DFT (LDA) run on parallel-aligned bilayer H-MoTe2 during the sliding transition from AbA-BcB to AbA-CaC, biaxially strained by -4%, stacking written from the bottom layer up, anion sites capitalized (remark: the same calculation in r2SCAN+rVV10 missed its lab check) finished: shear domain wall width (Frenkel-Kontorova model) = 3.88 nm